DFT results

compound; case; theory; remark; result
loss of fluorine from Al(N(CH3)2)2F* to form Al(N(CH3)2)2* and F* on aluminum-terminated Ni2Al3(10-11); -; r²SCAN+rVV10//rev-vdW-DF2; this method puts whole depositions too far uphill; reaction energy at infinite separation of the adsorbed species 0.46 eV
surface reaction CHCHCCHC* → CHCHCCH* + C* on tetragonal MoSi2(110) with a mixed molybdenum/silicon termination; -; r²SCAN+rVV10//rev-vdW-DF2; not checked against measurements; reaction energy at infinite separation of the adsorbed species -0.17 eV
a-Si2N2O (1.7 NH2 nm⁻², 3.4 OH nm⁻², 3.4 NH nm⁻²); "etch step (*O)2Si(OH)2 + H2O(g) → (*O)Si(OH)3 + *OH (H2O breaking the Si-O back bond, with a neighbouring group of the surface as the proton's relay; once the site has reacted with 1 H2O), at the Si that starts bonded to O at 1.60, O at 1.63, O at 1.63 and O at 1.63 Å, whose 1.63 Å bond breaks, 1.18 nm² cell"; r²SCAN+rVV10; "not checked against measurements; its edge-sharing tetrahedra may be unusually reactive; one patch of a glass that a learned potential made; one site of one small amorphous model; the surface is metastable, as it has a lower form"; product energy relative to the separated reactants -0.49 eV
amorphous SiO2 of low density; reaction Si-O + HCl → Si-Cl + H-O of one molecule with one Si-O bond, at one 1.64 Å bond picked for a low product, with the attacked Si bonded to 4 O, and the leaving O to 2 Si at an angle of 134° to the bond; PBE0-D3(BJ) on r²SCAN+rVV10 geometries; "the same calculation in r2SCAN+rVV10 missed its lab check on reaction energies; the glass is a bond-switching model"; ΔrE relative to the infinitely separated molecule and glass, negative if exoergic -0.32 eV